Calculated properties

crystal	space group	system	functional	remark	CTL (0/-1) referenced to the valence band edge, cell volume changed hydrostatically by -1.5% [eV]	CTL (0/-1) referenced to the valence band edge, cell volume changed hydrostatically by +1.5% [eV]	ε(0/-1) − E_VBM at -2% biaxial (001) strain [eV]	ε(0/-1) − E_VBM at +2% biaxial (001) strain [eV]	defect level E(0/-1) − Ev in the most stable orientation, uniaxially stressed along [100] to -1% strain [eV]	defect level E(0/-1) − Ev in the most stable orientation, uniaxially stressed along [100] to +1% strain [eV]
alpha-Al2O3	R-3c	vanadium (V, which isn't a vacancy) on Al's site, in its lowest form at each charge	HSE	the supercell may bias an open shell's anisotropy; not checked against measurements	5.176	5.038	5.195	4.785	5.123	5.051